First-principles data

| compound | symmetry | system | functional | ionisation energy [eV] |
|---|---|---|---|---|
| monoclinic BiSb3Se4Te2 | Pm, No. 6 | free-standing 2D crystal, 2 layers | PBE+D3(BJ) | 5.16 |